Simulation summary

r2SCAN on HSE06 geometries gives the complex formed by Hf-site Zr and Hf-site La in monoclinic HfO₂ (charge +2, spin 3/2, about C1 symmetry, nucleus: O with 2 Hf at 2.05 to 2.11 Å, 1 O at 2.10 Å and 1 La at 2.34 Å, 6.03 Å from the atom with the most spin) (remark: in a test radical the isotropic part was over 25% off the all-electron value) a ¹⁷O isotropic hyperfine coupling constant of -26.0 MHz and an anisotropic ¹⁷O hyperfine coupling constant b (A∥ = a + 2b) of -25.6 MHz.
HSE06 predicts that the complex formed by Al-site Y and Al-site Ca in α-Al₂O₃ in R3̄c, rhombohedral (charge 0, spin 1/2, about C1 symmetry, nucleus: O with 3 Al at 1.87 to 1.98 Å and 1 Ca at 2.47 Å, with the most spin) has a ¹⁷O isotropic hyperfine coupling constant of -49.4 MHz, an anisotropic ¹⁷O hyperfine coupling constant b (A∥ = a + 2b) of -100 MHz, a C_Q(¹⁷O) of -10.0 MHz, a η of 0.26, a Voronoi atomic spin population ρ of 0.622 electrons and a local s-channel spin population (PAW-sphere projection) of 0.011 electrons.